Calculated properties

Crystal, System, Functional, Remark, Result
a-SiO₂ with 4.1 F atoms/nm², "etch step (*O)2SiF2 + CF2(g) → (*O)SiF2-CF2-*O (CF2 inserting into the Si-O back bond), before its 1.61 Å bond breaks, one Si at the site has bonded neighbors F at 1.56, 1.58 Å and O at 1.60, 1.61 Å, simulation cell area 1.45 nm²", HSE06-D3(BJ)//r2SCAN+rVV10 with a ωB97M-V cluster correction, "not checked against measurements; one patch of a glass that a learned potential made; one site of one small amorphous model; the surface is metastable, as it has a lower form", adsorption energy E_ads before reaction (negative = exothermic) -0.20 eV; energy of reaction (infinitely separated reactants to product) -0.45 eV
hydrogen-passivated silicon (001) 2×1 surface having SB steps without rebonded edge atoms, "reaction SiHCl(g) + H* → SiH2Cl* (insertion in a surface bond) at a surface Si atom at a step's edge, in-plane supercell area 4.73 nm²", ωB97M-V//r2SCAN+rVV10, not checked against measurements, E_ads before reaction (negative = bound) -0.63 eV; E_rxn (product vs. separated reactants) -2.17 eV
clean Ge(001)-(2×1) surface, "reaction SiH3Cl(g) → SiH3* + Cl* (dissociative adsorption; the two halves go to facing atoms of two dimer rows) at whichever two nearby dimer atoms give the lowest path (bare Ge and bare Ge), in-plane supercell area 2.56 nm²", HSE06-D3(BJ)//r2SCAN+rVV10, not checked against measurements, "E_ads before reaction (negative = bound) -0.57 eV; E_rxn (product vs. separated reactants) -1.24 eV; reaction energy relative to the separated reactants, product at the best site found -1.60 eV"
bare Mo(110), "etch step CHF3(g) → CHF2 (on 3 Mo) + F (on 3 Mo) (CHF3 breaking its C-F bond), 1.12 nm² cell", r2SCAN+rVV10, not checked against measurements, E_ads before reaction (negative = bound) -0.26 eV; product energy with respect to the separated reactants -2.07 eV
H/Si₀.₅Ge₀.₅(100)-(2×1) with 1 H on every dimer atom, "reaction Si-H* + Zr(NMe2)4 → Si-Zr(NMe2)3* + HNMe2 (ligand exchange on a hydrogen-ended surface), in-plane supercell area 1.22 nm²", r2SCAN+rVV10, not checked against measurements; one random arrangement of the alloy, "E_ads before reaction (negative = bound) -0.69 eV; reaction energy from separated reactants to separated products -0.26 eV; product-complex energy relative to the separated reactants (products adsorbed, not yet desorbed) -0.63 eV; energy needed to release the adsorbed product into the gas phase 0.36 eV"
"GaN(0001) with three NH₂ and one NH₃ per four top-layer Ga atoms, one on each", "etch step *Ga + *NH2 + HF(g) → *Ga-F + NH3(g) (HF turning NH2 into NH3), 1.05 nm² slab cell", RPBE//r2SCAN+rVV10, not checked against measurements; the polar slab has an unscreened field, "E_ads before reaction (negative = bound) -0.16 eV; reaction energy from the separated reactants to the separated products -1.54 eV; ΔE_rxn (separated reactants → separated products, most favourable site found) -1.54 eV; final-state energy before desorption, relative to the separated reactants 0.75 eV"
fivefold-coordinated site on the α-AlF₃ (011̄2) surface, "ligand transfer F* + SiHCl(CH3)2 → Cl* + SiHF(CH3)2, which hands Cl to a top Al atom (originally bonded to 5 F), 1.92 nm² slab cell", rev-vdW-DF2//r2SCAN+rVV10, not checked against measurements, "E_ads before reaction (negative = bound) -0.93 eV; final-state energy before desorption, relative to the separated reactants -0.71 eV"
uncovered monoclinic ZrO₂ (1̄11), "ligand transfer O* + SO2Cl2 → O-SO2Cl* + Cl*, which hands Cl to a top Zr atom (originally bonded to 6 O), 1.33 nm² slab cell", RPBE//r2SCAN+rVV10, not checked against measurements, E_ads before reaction (negative = bound) 0.28 eV; product energy with respect to the separated reactants -1.44 eV
"β-Si₃N₄(0001), surface coverage 6.0 NH₂ nm⁻² and 6.0 NH nm⁻²", "reaction N-H* + Zr(NEtMe)4 → N-Zr(NEtMe)3* + HNEtMe (first ligand exchange), in-plane supercell area 1.50 nm²", ωB97M-V//r2SCAN+rVV10, not checked against measurements, "E_ads before reaction (negative = bound) -1.01 eV; reaction energy from separated reactants to separated products -0.67 eV; reaction energy ΔE, separated reactants → separated products, at the most favorable site found -0.83 eV; product-complex energy relative to the separated reactants (products adsorbed, not yet desorbed) -0.68 eV"